dielectric-dependent range-separated hybrid r2SCAN predicts that interstitial sulfur embedded within a suspended 2H-phase WS2 monolayer subjected to 4% equibiaxial tension (remark: the same atoms are lower as another defect; an unsure charge correction; such values missed their lab check) has a (0/2-) charge transition level above the VBM of 2.10 eV, a (0/2-) charge transition level below the CBM of -0.19 eV and an ε(0/-2) − E_vac of -4.07 eV.

r2SCAN predicts that MnP-type NiSi(010) + 1 adsorbed N atom per cell (A = 114 Å² per surface cell) has an average interfacial Ni-N bond length (added atoms to substrate) of 2.12 Å and an average interfacial Si-N bond length (added atoms to substrate) of 1.74 Å.